First-principles data

At the Hartree-Fock level, silver replacing zinc in Mg$_{5}$ZnO$_{6}$ [P4/mmm, no. 123] (1 in 4) (remark: doubtful) shows a net spin magnetisation per cell of 0.000 Bohr magnetons and a maximum spin magnetic moment on a single atom of 0.000 Bohr magnetons. According to r2SCAN-L, a neutral scandium-on-aluminum antisite defect (8-fold site) in Ca$_{2}$ScPt$_{4}$Al$_{3}$ [P$\bar{4}$m2, no. 115] (30-atom cell) has a density of states within about 0.4 eV of the Fermi energy of 0.538 states/eV per atom. According to r2SCAN, iodine replacing selenium in Cu$_{5}$Se$_{2}$O [P2$_{1}$/m, no. 11] (1 in 8) has a density of states within about 0.4 eV of the Fermi energy of 0.330 states/eV per atom. According to SevenNet-0 (machine-learned potential), a neutral germanium monovacancy (site 2 of 5) in Ge$_{5}$Si$_{2}$C [Cm, no. 8] (32-atom cell, from the pure elements) has a formation energy E$_{f}$ of 0.50 eV.